When a Zn atom (bonded to 4 O and 1 H; to 5 O without the defect; 1.77 Å from the defect) at an O vacancy holding one H (charge +1; as H on metal; the missing O was bonded to 1 In, 1 Ga and 1 Zn; nearest metals Ga at 1.7 Å, Zn at 2.0 Å, In at 2.3 Å, Ga at 2.8 Å and Ga at 3.3 Å) in low-density a-InGaZnO4 model with ρ = 5.53 g·cm⁻³ is calculated with HSE06 on r2SCAN geometries (remark: such values missed their lab check; a learned potential made the glass; includes a lasting rearrangement of the glass), the QCC C_Q for Zn-67 is 18.1 MHz.